First-principles data

Mo3C2 (#167); DFT-r2SCAN; modulus of rigidity: 105 GPa; modulus of elasticity in tension: 283 GPa
I-Cu2WS4 (I-42m); r2SCAN+rVV10; calculated density: 4.96 g cm⁻³; atomisation energy per atom: 4.66 eV/atom
Ti3Cr3GaGe2 (#174); PBEsol+DMFT at 600 K with a fixed double counting, paramagnetic; energy gap from paramagnetic DMFT: 0.0 eV; effective mass enhancement from dynamical mean-field theory: 2.64; electronic specific heat coefficient γ per formula unit from dynamical mean-field theory: 114.2 mJ/(mol K²); instantaneous local moment from dynamical mean-field theory: 2.59 μ_B; DMFT local moment m_loc on long timescales: 1.62 μ_B
ZnTa2N4 (I-42d), compare: mixture; BEEF-vdW; BEEF-vdW formation energy: -0.740 eV/atom; BEEF-vdW ensemble standard deviation of the formation energy: 0.199 eV/atom; ensemble error estimate for the energy with respect to the mixture of competing phases: 20 meV atom⁻¹; fraction of the ensemble in which it is lower in energy than the mixture of competing phases: 13 %
Fe4RhPd (#156), double counting: fixed, bands: r2scan, kelvin: 600; r2SCAN+DMFT at 600 K with a fixed double counting; percentage of magnetic-ion-derived states at the poorer edge of the DMFT gap Eg, reported as 0 if Eg is zero or set by a wide band: 0.00 %; site-averaged persistent magnetic moment μ_Fe in DMFT: 2.49 μ_B
HgNbSe3 (#4); r2SCAN+rVV10; atomic volume: 26.1 Å³ per atom
GaZrO4 (#12); DFT-r2SCAN; calculated density: 5.01 g cm⁻³; energy relative to the most stable decomposition products: 82 meV atom⁻¹; atomisation energy per atom: 5.98 eV/atom
NaHgAs (#62); r2SCAN+rVV10; modulus of rigidity: 17 GPa; modulus of elasticity in tension: 46 GPa
CaCuZnMnSe4 (#156); DFT-r2SCAN; calculated density: 4.79 g cm⁻³; energy relative to the most stable decomposition products: 56 meV atom⁻¹; atomisation energy per atom: 3.63 eV/atom; N(EF): 0.18 per eV per atom
Lu2NiIn2Sn4(010) surface (#65), non-spin-polarized; DFT-r2SCAN; surface energy: 0.82 J m-2
MnCuZnP2 (#6); r2SCAN+rVV10; maximum on-site magnetic moment: 3.83 μ_B; Js: 0.00 T; magnitude of the spin polarization at the Fermi level: 0.00 %; min(E_non-FM) − EFM: -86 meV per magnetic atom
SmCoGe (#129); DFT-r2SCAN; modulus of rigidity: 50 GPa; modulus of elasticity in tension: 125 GPa
NbP2Se7 (R-3c); r2SCAN+rVV10; calculated density: 4.34 g cm⁻³; energy relative to the most stable decomposition products: 210 meV atom⁻¹; atomisation energy per atom: 3.43 eV/atom; N(EF): 0.55 per eV per atom
LiYMo3O8 (#156); r2SCAN+rVV10; formation energy from the elements: -2.57 eV/atom
La7Ti4OsO21 (#165); r2SCAN+U; maximum on-site magnetic moment: 1.34 μ_B; Js: 0.00 T; min(E_non-FM) − EFM: -24 meV per magnetic atom
Sc2Mn3Ru (#194); DFT-PBEsol (remark: the magnetic order is undecided); maximum on-site magnetic moment: 0.82 μ_B; Js: 0.11 T; magnitude of the spin polarization at the Fermi level: 5 %; min(E_non-FM) − EFM: -4 meV per magnetic atom
Ti2V(20-21) surface (#164); r2SCAN+D4; work function φ: 3.42 eV
RbMgScF6 (#74), non-spin-polarized; r2SCAN+rVV10; formation energy from the elements: -3.90 eV/atom
In2AlAs3 (#119); r2SCAN+rVV10; B0: 66 GPa
La3Pt2Au4 (#189); DFT-r2SCAN; formation energy from the elements: -1.01 eV/atom
Sr2YMnO5 (#62); r2SCAN+U; formation energy from the elements: -2.99 eV/atom
BaMnTaO5 (#2); r2SCAN+U; atomic volume: 13.5 Å³ per atom
Al2GeSb2 (#4); r2SCAN+rVV10; formation energy from the elements: -0.14 eV/atom
ScV2Re3C4(10-13) surface (#194); DFT-r2SCAN; surface energy: 2.85 J m-2